Computed values

- hexagonal SrCuAs (0001)/thortveitite-type In2Si2O7 (010) interface: r2SCAN+rVV10 interface separation energy 2.39 J/m^2, shortest film–substrate distance 2.27 Å, interfacial dipole -2.84 eV
- tetragonal BaO2 (001)/cubic ZnTe (100) interface: r2SCAN+rVV10 interface separation energy 0.44 J/m^2, shortest film–substrate distance 2.07 Å, interfacial dipole -1.72 eV
- Bi2O3 (−101)–Ti (0001) interface: r2SCAN+rVV10 (remark: the interface didn't stay intact; this method failed its lab check) work of interfacial separation per unit area 4.82 J/m^2, W_adh (upper limit 2 × metal surface energy) 4.81 J/m^2, equilibrium contact angle 0 degrees
- cubic ScAl3 (111)/palmierite-type Ba3P2O8 (0001) interface: r2SCAN+rVV10 (remark: this method failed a lab check: work of separation) interface separation energy 0.46 J/m^2
- C54-type TiSi2 (111)–Ti (0001) interface: r2SCAN+rVV10 (remark: this method failed its lab check) work of interfacial separation per unit area 3.85 J/m^2, W_adh (upper limit 2 × metal surface energy) 3.85 J/m^2, equilibrium contact angle 53 degrees
- tetragonal CdSiAs2 (101)/tetragonal CuInSe2 (101) interface: r2SCAN+rVV10 interface separation work (W_sep) 0.74 J/m^2, shortest cross-interface distance d_min 2.58 Å, interfacial dipole -0.10 eV
- tetragonal Pt2Si (101)/B2 NdZn (110) interface: r2SCAN+rVV10 interface separation energy 3.09 J/m^2, shortest film–substrate distance 2.54 Å, contact potential 1.88 eV
- cubic SrTiO3 (110)/orthorhombic Sr3P4 (010) interface: r2SCAN+rVV10 interface separation energy 0.86 J/m^2, shortest film–substrate distance 2.33 Å, interfacial dipole 0.80 eV
- Cu3Au-type VIr3 (110)/hexagonal Pt2B (0001) interface: r2SCAN+rVV10 interface separation energy 4.19 J/m^2, shortest film–substrate distance 2.54 Å, contact potential -0.60 eV
- TiO2 (101) (I4_1/amd)/cubic InAs (110) interface: r2SCAN+rVV10 interface separation energy 0.21 J/m^2, shortest film–substrate distance 1.85 Å, interfacial dipole 0.41 eV
- Bi2O3 (010)–Pt (111) interface: r2SCAN+rVV10 (remark: this method failed a lab check: a work of adhesion's change between two substrates) work of interfacial separation per unit area 1.01 J/m^2, W_adh (upper limit 2 × metal surface energy) 1.01 J/m^2, equilibrium contact angle 121 degrees
- Ta2Si (112)–Os (0001) interface: r2SCAN+rVV10 work of interfacial separation per unit area 5.22 J/m^2, W_adh (upper limit 2 × metal surface energy) 5.22 J/m^2, equilibrium contact angle 64 degrees, interfacial distance 1.97 Å
- low-BaSi2O5 (100)/orthorhombic GeSe (100) interface: r2SCAN+rVV10 interface separation energy 0.38 J/m^2, shortest film–substrate distance 3.10 Å, interfacial dipole -0.94 eV
- trigonal Ag2F (01-11)/tetragonal CsN3 (112) interface: r2SCAN+rVV10 (remark: this method failed a lab check: work of separation) interface separation energy 0.59 J/m^2
- P-62m TaN(10-10) on P63/mcm Sc5Si3(10-10): r2SCAN+rVV10 interface separation energy 3.86 J/m^2, shortest film–substrate distance 2.10 Å, contact potential 0.68 eV
- Fm-3m CaF2(110) on F-43m ZnTe(110): r2SCAN+rVV10 interface separation energy 0.28 J/m^2, shortest film–substrate distance 1.98 Å, interfacial dipole -1.01 eV
- AlF3 (01−12)–Ta (110) interface: r2SCAN+rVV10 (remark: this method failed a lab check: a work of adhesion's change between two substrates) work of interfacial separation per unit area 1.00 J/m^2, W_adh (upper limit 2 × metal surface energy) 1.00 J/m^2, equilibrium contact angle 130 degrees
- hexagonal NbAu2 (10-10)/hexagonal BaAg5 (10-10) interface: r2SCAN+rVV10 interface separation energy 2.66 J/m^2, shortest film–substrate distance 2.76 Å, contact potential -0.15 eV
- rhombohedral Pd20Te7 (10-11)/hexagonal AlN (10-10) interface: r2SCAN+rVV10 (remark: this method failed a lab check: work of separation) interface separation energy 1.92 J/m^2
- pyrochlore-type La2Zr2O7 (110)/cubic antiperovskite Sr3BiN (110) interface: r2SCAN+rVV10 interface separation energy 0.82 J/m^2, shortest film–substrate distance 2.29 Å, interfacial dipole 0.55 eV
- orthorhombic CuTe (001)/orthorhombic HfSi (001) interface: r2SCAN+rVV10 interface separation energy 1.67 J/m^2, shortest film–substrate distance 2.56 Å, contact potential 0.96 eV
- Au(111) on C-ended W2C(110) (ζ-Fe2N structure): r2SCAN+rVV10 work of interfacial separation per unit area 2.18 J/m^2, W_adh (upper limit 2 × metal surface energy) 2.18 J/m^2, equilibrium contact angle 39 degrees, interfacial distance 2.15 Å
- hexagonal Pr (0001)/hexagonal Sm (0001) interface: r2SCAN+rVV10 interface separation energy 2.16 J/m^2, shortest film–substrate distance 3.61 Å, contact potential 0.05 eV
- NaCl-type PaN (110)/cubic TiCoSb (110) interface: r2SCAN+rVV10 (remark: this method failed a lab check: work of separation) interface separation energy 2.44 J/m^2